DFT results

- InAl<sub>4</sub>Sb<sub>2</sub>P<sub>3</sub> (Cm, monoclinic): MS-B86bl energy of mixing from InAl4Sb5 and InAl4P5 in the Cm structure 53.45 meV/atom